- model SiOCH: methylated a-SiO2, 2.8 Si-CH3 nm⁻², 1.4 OH nm⁻², reaction O-[C3H9Si]* + Ni(dmap)2 → O-Ni(dmap)* + [C3H9Si]dmap (Ni(dmap)2 = bis(1-dimethylamino-2-propoxo)nickel) at a full inhibitor layer of (dimethylamino)trimethylsilane (bound by SiMe3(NMe2) + H* → SiC3H9* + C2H7N; 0.7 per nm²), slab cell with a surface area of 1.45 nm²: HSE06-D3(BJ)//r2SCAN+rVV10 (remark: not checked against measurements; one patch of a glass that a learned potential made; the slab may have a lower form) ΔE, separated reactants → adsorbed products 0.03 eV
- amorphous HfO2 surface with an OH density of 6.7 nm⁻², reaction O-H* + HfCl4 → O-HfCl3* + HCl at a full inhibitor layer of 1,2,4-triazole (bound by triazole + OH* → C2H2N3* + H2O; 4.2 per nm²), slab cell with a surface area of 1.19 nm²: ωB97M-V//r2SCAN+rVV10 (remark: not checked against measurements; one patch of a glass that a learned potential made) ΔE, separated reactants → separated products 0.88 eV